Simulation summary

r²SCAN+U predicts that PuY6O12 (R-3) has an energy above the hull (EAH) of 0.0 meV atom⁻¹ and a calculated density of 6.06 g/cm^3.